First-principles data

r²SCAN+rVV10//rev-vdW-DF2 run on bond-breaking step that turns adsorbed Ti(CH3)Cl2 into adsorbed Ti(CH3)Cl plus chlorine adatom on Si/Ti-terminated Ti5Si3(0001) (remark: this method puts whole depositions too far uphill; run without spin, with rev-vdW-DF2's change with spin added; the program warned about an electronic state) finished: reaction energy (each species adsorbed separately) = -0.54 eV